Computed values

Crystal	Functional	Remark	Hopping barrier along the easiest diffusion direction [eV]
Ti/β-Mo2N(001) (single adatom, clean surface)	r2SCAN+rVV10	this method missed its lab check on barriers; the slab's magnetism may be an artefact	0.663
a single Si adatom on monolayer 1T-PtS2	rev-vdW-DF2	the same calculation in r2SCAN+rVV10 missed its lab check on barriers	0.226